Q: What does DFT-r2SCAN give for the (001) facet of monoclinic C2AS (Ca2Al2SiO7) (space group P21, monoclinic) (terminated by O over CaSiO)?
A: The surface energy γ is 1.66 J m-2.